Simulation summary

Crystal & System & Functional & Work-function difference between the surface with and without the adsorbate, one adsorbate per 1.93 nm² [eV] & Highest harmonic vibrational frequency of the adsorbate [1/cm] \\
\hline
Al(iPr-amd)(C2H5)* on Ni2Al3(10-11), Al termination & iPr-amd: N,N'-diisopropylacetamidinate & rev-vdW-DF2 & -0.45 & 3048 \\